Within r2SCAN, LaTe on β-Ga2O3(001) is found to have an interface energy of -2.48 J/m². Within r2SCAN+rVV10 with HSE06 band edges, I-42d CuBSe2(101)/Pnma BaCO3(101) is found to have a valence offset (film less substrate) of 2.76 eV and a conduction offset (film less substrate) of -1.16 eV. a film of P21212 Pd7Se4(010) on P42/mnm TiO2(101) was studied in r2SCAN+rVV10 with HSE06 band edges (remark: this method failed a lab check: a barrier's change between two metals on one substrate), where its electron barrier equals 0.85 eV and its hole barrier equals 2.52 eV. Pm-3m Pd3Sn(111) on Fm-3m Pd(111) was studied in r2SCAN+rVV10, where its work of separation equals 3.50 J/m², its shortest distance across equals 2.75 Å and its contact potential equals -0.51 eV.